DFT results

interstitial O in amorphous InGaZnO4 of low density (4.75 g/cm³) (at a site where it rests at charge 0 as a peroxide ion, with O bonded to Ga at 1.91 Å, In at 2.21 Å, and O bonded to Zn at 2.06 Å, In at 2.22 Å) was studied in HISS (remark: a learned potential made the glass; not checked against measurements, and a related check on crystals missed; one site in one model), where its transition level below conduction band (0/-2) equals 1.43 eV and its transition level above valence band (0/-2) equals 1.61 eV.